Computed values

Within HSE06 ΔSCF on r2SCAN geometries, a Ti dopant on a W site (Ti_W) in 2H-WSe2 (2H polytype, at the measured lattice, charge -2, atom: W with 6 Se at 2.52 to 2.53 Å, 3.3 Å from the defect) (remark: such values missed their lab check, which had only other elements) is found to have a W 4f XPS chemical shift relative to the defect-free host of -0.92 eV.